crystal	space group	functional	magnetic moment per atom [Bohr magnetons per atom]
YAlN2	Pmc2_1, No. 26	r²SCAN	0.00
MnMoO4	P-1, No. 2	r2SCAN+U	0.00
Cu2MoO4	Fddd, No. 70	r2SCANh	0.00
La2PI2	P-3m1, No. 164	r2SCAN+D4	0.00